Computed values

With optB88-vdW, we obtain for As substituting for Se in NaLaOSe (R3m) (1 in every 13 substituted) (remark: doubtful: it includes the strain energy of another functional's geometry) a ΔE_sub of 2.88 eV. Calculations on a neutral vacancy on the O sublattice (site 2 of 6) in MgZn5O6 (P3m1) (supercell of 36 atoms) with PBEsol yield an average outward relaxation of the first-neighbor shell around the defect of -0.217 Å and a largest displacement magnitude among host-lattice atoms of 0.313 Å. Calculations on the (11-20) face of Pb3C2Ge (P3m1) (film thickness 8.0 Å) with LDA yield an EA of 4.32 eV. Calculations on the (100) face of IrPtGe2 (Pmn21) (film thickness 5.5 Å) with MACE-MPA-0 (machine-learned potential) yield an E_surf of 1.29 J/m². With PBE, we obtain for the (101) surface of CdIn2Se4 (I-42m) (15.9 Å film) an IP of 5.75 eV. With Stillinger-Weber (force field), we obtain for Cd12S10TeSe (P1) a Voigt–Reuss–Hill shear modulus of 37.86 GPa, a Young's modulus E in the Hill approximation of 93.47 GPa, a max. Γ phonon freq. (computed cell) of 376.2 1/cm, an E_mix (ref. Cd6S5Se and Cd6S5Te, both Cm) of 0.723 meV/atom, an isotropic Poisson ratio (VRH) of 0.234 and a polycrystalline longitudinal sound velocity of 4.653 km/s. Calculations on WSiC2 (P63mc) with PBE yield a density of states within about 0.4 eV of the Fermi energy of 0.440 states/eV per atom. With PBEsol, we obtain for Be2ZnCd3Te6 (P1) a cell length a of 7.481 Å, a b-axis lattice constant of 7.483 Å and a c lattice constant of 7.520 Å. Calculations on Se substituting for Cl in WZrSb2Cl2 (P-6m2) (12.5% Se substitution) with r²SCAN+rVV10 (remark: doubtful: the cells may differ in a second way, such as a distortion that only some of them made, so their differences needn't come from the stated change) yield a density of states within about 0.4 eV of the Fermi energy of 0.436 states/eV per atom. Calculations on Lu substituting for Y in M'-YTaO4 (P2/c) (1 in every 4 substituted) with PBE yield a ΔE_sub of -0.09 eV. Calculations on a 2D form of Al2InGaSe4 with PBE yield an E_mix (reference: In3GaSe4 and Al3GaSe4 sheets of the same type) of -8.864 meV/atom. With HSE06@PBE, we obtain for the (100) face of laurionite-type HPbOBr (film thickness 3.6 Å) an IP of 6.63 eV. Calculations on the (100) face of HfNb3N4 (Imm2) (film thickness 7.5 Å) with r²SCAN yield a density of states within about 0.2 eV of the Fermi energy of 0.511 states/eV per atom. With PBEsol, we obtain for the (0001) face of Mg3Au (P63/mmc) (film thickness 8.5 Å) an average nearest-neighbor distance of 2.745 Å, a slab thickness between the outermost nuclei of 6.892 Å and a minimum nearest-neighbour distance of 2.686 Å. With WC, we obtain for the (010) face of Nb2WMo (Cmmm) (film thickness 4.5 Å) (remark: doubtful: it includes the strain energy of another functional's geometry) an E_surf of 2.80 J/m². Calculations on a thin (11-20)-oriented layer of Ta2CS (film thickness ~8 Å, plane indexed on the ordered lattice, N replacing the outermost C atoms) with PBE yield a workfunction of 3.98 eV.